Simulation summary

Crystal & System & Method & Length of the newly formed Bi–P bond in the product [Å] & Length of the newly formed C–Ga bond in the product [Å] \\
\hline
clean GaP(110) & reaction Bi(CH3)3(g) → Bi(CH3)2* + CH3* (dissociative adsorption; Bi(CH3)2 goes to the P atom and CH3 to the Ga atom) at two bonded surface atoms (bare Ga and bare P), 1.25 nm² cell & r2SCAN+rVV10 & 2.65 & 1.97 \\